MgCaAsCl (R-3m, #166) by r²SCAN+rVV10 shifted to the HSE06 gap -> n_∞ 2.34, ion-clamped dielectric constant 5.46, refractive index at 589 nm 2.50, optical birefringence (λ → ∞) 0.037, birefringence at 589 nm 0.063, Abbe number 10